First-principles data

When the (001) surface of BaAg2Ge2 [I4/mmm] (ending in half a plane of Ag over Ge) is calculated with r2SCAN, the work function φ is 4.01 eV.

We ran r2SCAN on the (001) surface of Mn5Co3 [Cmmm] (ending in Mn2Co2 over Mn3Co) and found that its work function φ is 4.53 eV.

We ran r2SCAN on the (10-12) GaZr4C3 surface [P63/mmc, #194] (outermost layer a half layer of Zr, subsurface C, Ga, a half layer of Zr, ZrC, a half layer of Zr, Zr, 2 C, C, Ga, Zr, a half layer of Zr and ZrC) and found that its work function φ is 3.31 eV.

We ran r2SCAN on the (011) GaZn5Zr6 surface [Immm, #71] (outermost layer a half layer of Zn, subsurface Zr, Zn, Zr, Zn, Zr and Ga) and found that its work function φ is 3.73 eV.

We ran r2SCAN on the (011) Ni2Fe3 surface [Immm, #71] (outermost layer a half layer of Fe, subsurface Fe and Ni) and found that its work function φ is 4.22 eV.

When the (0001) Ti2RhSr3O9 surface [P-3m1, #164] (outermost layer a half layer of Rh, subsurface SrO3) is calculated with r2SCAN, the work function φ is 4.45 eV.

When the (001) surface of NbP2 [C2/m] (ending in Nb over P) is calculated with r2SCAN, the work function φ is 3.90 eV.

When the (110) rocksalt scandium monoantimonide surface [Fm-3m, #225] (outermost layer ScSb, subsurface ScSb) is calculated with r2SCAN+rVV10, the work function φ is 4.26 eV.

We ran r2SCAN+rVV10 on the (001) ScSr2GeSe5 surface [Cmc21, #36] (outermost layer Se, subsurface Sr, Se and Ge) and found that its work function φ is 4.07 eV.

When the (001) surface of TiGe2 [Cmcm] (ending in TiGe2 over TiGe2) is calculated with r2SCAN, the work function φ is 4.39 eV.

When the (001) Sn2Nb surface [Fddd, #70] (outermost layer Sn, subsurface Nb) is calculated with r2SCAN, the work function φ is 4.34 eV.

We ran r2SCAN on the (01-12) surface of Hf3NbAl8 [R3m] (ending in 6 Al over HfNb) and found that its work function φ is 4.09 eV.

When the (001) orthorhombic platinum monosilicide surface (outermost layer Si, subsurface Pt) is calculated with r2SCAN, the work function φ is 4.86 eV. When PtSi (Pnma) is measured, the work function is 4.97 eV.

We ran r2SCAN+rVV10 on the (110) Yb2PbS4 surface [Pnma, #62] (outermost layer a half layer of S, subsurface YbS, YbS, Pb2S2, YbS, YbS and 2 S) and found that its work function φ is 4.34 eV.

When the (11-20) Al3Ni2Tm surface [P6/mmm, #191] (outermost layer a half layer of Al, subsurface Tm3Ni2Al) is calculated with r2SCAN, the work function φ is 4.03 eV.

When the (0001) surface of V5P3 [P63/mcm] (ending in 2 V over V3P3) is calculated with r2SCAN, the work function φ is 3.44 eV.

We ran r2SCAN on the (101) ReNd3O7 surface [Cmcm, #63] (outermost layer O, subsurface O and O) and found that its work function φ is 3.55 eV.

We ran r2SCAN on the (10-10) surface of MnCu4In [P63mc] (ending in MnCuIn over 2 Cu) and found that its work function φ is 4.42 eV.

We ran r2SCAN on the (110) surface of ScZrAl2 [P4/mmm] (ending in ScZrAl2 over ScZrAl2) and found that its work function φ is 3.74 eV.

We ran r2SCAN on the (131) RhNi2Mn3P3 surface [Amm2, #38] (outermost layer 2 P, subsurface 2 Mn) and found that its work function φ is 4.50 eV.

We ran r2SCAN on the (001) Sn2AgLa2 surface [C2/m, #12] (outermost layer La, subsurface Sn) and found that its work function φ is 3.09 eV.

We ran r2SCAN on the (100) A15 Mo3Ge surface (outermost layer Mo2Ge, subsurface Mo) and found that its work function φ is 4.53 eV.

When the (-121) Bi11Ba13O36 surface [P-1, #2] (outermost layer O, subsurface Ba12O10) is calculated with r2SCAN, the work function φ is 2.59 eV.

When the (111) surface of Mn2TaAl [Fm-3m] (ending in Ta over Mn) is calculated with r2SCAN, the work function φ is 3.63 eV.

We ran r2SCAN on the (100) fcc neptunium dihydride surface (outermost layer a half layer of H, subsurface Np) and found that its work function φ is 3.49 eV.

We ran r2SCAN on the (20-1) Sc5GeSe5 surface [C2/m, #12] (outermost layer Sc3GeSe2, subsurface Sc2Se3) and found that its work function φ is 3.72 eV.

When the (001) Ti6C3N2 surface [C2/m, #12] (outermost layer 3 Ti, subsurface 3 C) is calculated with r2SCAN, the work function φ is 4.73 eV.

When the (010) surface of La2Pt3Al4Si2 [Cmmm] (ending in half a plane of La over Si) is calculated with r2SCAN, the work function φ is 2.37 eV.

When the (10-10) surface of rhombohedral Cr2Se3 [R-3] (ending in Cr2Se3 over Cr2Se3) is calculated with r2SCAN, the work function φ is 5.29 eV.

When the (0001) surface of La7Pt3 [P63mc] (ending in half a plane of La over 3 La) is calculated with r2SCAN, the work function φ is 2.59 eV.

We ran r2SCAN on the (10-10) surface of Zr9Mo4B [P63/mmc] (ending in half a plane of Zr over 2 Zr and 2 Zr) and found that its work function φ is 3.48 eV.

When the (001) ZnPt3Sr2Ge4 surface [P-4m2, #115] (outermost layer Ge, subsurface PtZn) is calculated with r2SCAN, the work function φ is 4.68 eV.